Simulation summary

[r²SCAN+rVV10] Ta(100) on AlInN2(010) [wurtzite (10-10)]: shortest distance across = 2.02 Å, interface dipole = 0.24 eV